harmonic transition-state theory on optB88-vdW//rev-vdW-DF2 predicts that the reaction Cu(cyclo[CCH2CH2CHCHCH2CH2CH])* → Cu* + cyclo[CCH2CH2CHCHCH2CH2CH]* on Al-terminated θ-CuAl2(001) (remark: the same calculation in rev-vdW-DF2 missed its lab check on barriers; the surface itself rearranges; the saddle has no imaginary mode on a rigid slab) has a log10 of the forward rate constant in s⁻¹ (200 °C) of 10.1, a log10 of the forward rate constant in s⁻¹ (300 °C) of 10.6, a log10 of the forward rate constant in s⁻¹ (400 °C) of 11.0 and a log10 of the backward rate constant in s⁻¹ (300 °C, per site at unit coverages) of 9.3. r2SCAN ΔSCF predicts that a Ti atom (bonded to 1 O at 2.07 Å and 5 N at 2.08 to 2.14 Å; bonded to the added O; in the electrode's outer plane) at interstitial O (2.1 Å into the monoclinic HfO2(010) from the electrode's outer plane) in a stack of m-HfO2(010) with TiN(001) top and bottom electrodes (remark: atoms' shifts narrowly missed their lab check; one small model of the interface; the stack has a lower, rebuilt form; includes a wider rearrangement of the stack; atoms move off their sites) has a core-level Ti 2p binding-energy shift (relative to the same atom without the defect) of 0.22 eV.